DFT results

bare cubic TaN(100), distorted, C atom (in C12H30N4W; bonded to 3 H and C; one of 6 alike) of reacted W(NtBu)2(NMe2)2 (split into C10H24N3W (on N and Ta) and C2H6N (on Ta)), coverage 0.65 per nm²
functional: r2SCAN on r2SCAN+rVV10 geometries
remark: the thin slab distorts; the surface is metastable, as it has a lower form; other products may be lower
ground-state Bader charge of C: 0.02 e
initial-state ΔBE(C 1s) range across like atoms (max − min): 0.27 eV

the reaction CH* → C* + H* on Ir(111) precovered with 3.9 N per nm², 1.03 nm² cell
functional: rev-vdW-DF2
C-H bond length in the transition state (breaking bond): 1.60 angstrom
absolute value of the transition-state imaginary frequency, frozen slab: 868 cm-1
net atomic Bader charges summed over the adsorbate in the transition state: -0.35 e
ZPE(TS) − ZPE(reactant state): -0.13 eV